Calculations on Pd2AuTl (P42/mmc) with LDA (remark: doubtful: it includes the strain energy of another functional's geometry) yield an enthalpy of formation of -0.14 eV per atom. Calculations on KTlIn$_{2}$Cl$_{4}$ (#10) with PET-OMat-S (machine-learned potential) yield a bulk modulus B$_{0}$ of 19 GPa. With PET-OMat-S (machine-learned potential), we obtain for CoWAs$_{2}$ (#194) a Voigt–Reuss–Hill shear modulus of 71.50 GPa, a Young's modulus (Voigt–Reuss–Hill average) of 188.0 GPa, an elastic stiffness c11 of 221.0 GPa, an elastic stiffness c12 of 134.5 GPa, an elastic stiffness c13 of 133.6 GPa and an elastic stiffness c33 of 286.7 GPa. Calculations on ordered Ge$_{0.125}$Si$_{0.875}$ (#8) ((010)-plane biaxial strain: -0.8%) with r2SCAN yield a harmonic average of the effective mass of holes over crystal directions of 0.213 m₀, a strain energy per atom of 1.840 meV per atom and a mean in-plane stress σ$_{∥}$ (positive = tensile) of -1.777 GPa. Calculations on FeNi2Pd2Cu3 (P4mm) with PET-OMat-S (machine-learned potential) yield a softest optical mode frequency at q = 0 (negative if unstable) of 116.3 cm^-1. With PBEsol, we obtain for MgCePd$_{2}$P$_{2}$ (#164) (remark: doubtful: the gap is so narrow that the bands may be crossed or inverted) a calculated E$_{gap}$ of 0.10 eV. Calculations on ZrV$_{2}$Ti$_{3}$Ge$_{2}$Si (#38) with MACE-MPA-0 (machine-learned potential) yield a bulk modulus B$_{0}$ of 144 GPa. With PBEsol, we obtain for Ta$_{5}$NbC$_{3}$ (#157) (remark: without LO-TO splitting) a highest-frequency Γ mode without LO–TO splitting of 683 cm^-1.